Compound  Symmetry  System  measured  Method  EA [eV]
LiCu2F5  Cmcm, no. 63  (0 0 1) face, 4.9 Å thick film  -  PBEsol  7.2
HfO2 (hafnia)  P4_2/nmc, no. 137  (1 0 0) face, 5.3 Å thick film  HfO2 (phase not stated): electron affinity = 2.5 eV  PBE0@PBE  1.2
Li3AlGa2S6  C2, no. 5  freestanding sheet, 2-layer  -  PBE+D3  4.5
Ge (germanium)  -  (1 1 0) face, H-terminated 8.0 Å slab  -  RPBE  3.7